Calculated properties

Compound  Space group  System  Method  Result
Cl6 Cs2 Mo1  Fm3̄m  -  GGA-PBEsol  calculated Eg 0.0 eV
ordered Sn₀.₅Si₀.₅O₂  Cmmm  +6.75% shear, axes [001] and [010]  r2SCAN meta-GGA  total (electronic + ionic) dielectric constant 13
Hf2 O8 Si1 Zr1  Amm2  -  GGA-PBE  CBM effective mass 1.07 m_e
NbMn₂ Laves phase  -  -1% [112̄0] uniaxial strain  GGA-PBE  net spin moment 0.2 μ_B/atom
S1 Se3 Te2 Zn6  P3m1  at 3 GPa  optB88-vdW  CBM effective mass 0.10 m_e
Co3 Cu1  C2/m  -  EAM (force field)  min. optical phonon freq. at Γ (imag. as negative) 126.1 cm-1
ordered HgSe₀.₂Te₀.₈  I4/mmm  -  revTPSS  density of states within about 0.2 eV of the Fermi energy 0.569 states/eV per atom
Cr1 Mo1 O6  Amm2  +2.4% isotropic strain within the (001) plane  GGA-PBEsol  cell length a 7.054 Å; b-axis length 5.800 Å; lattice constant c 5.494 Å; crystal density 3.604 g/cm^3; nearest-neighbor distance averaged over all atoms 1.692 Å; smallest first-neighbour distance of chromium 1.582 Å